an O vacancy with added H near the interface of amorphous SiO2 on amorphous InGaZnO4 (model 2) (0.5 Å into the amorphous InGaZnO4 from interface 1) was studied in HSE06 (remark: one site in one model; shallow levels aren't counted; the passivant doesn't stay bonded at the defect; includes a wider rearrangement of the stack), where its stable charge state at the a-InGaZnO₄ VBM equals 3 e and its defect charge state with the Fermi level at the conduction band edge of amorphous InGaZnO₄ equals 1 e.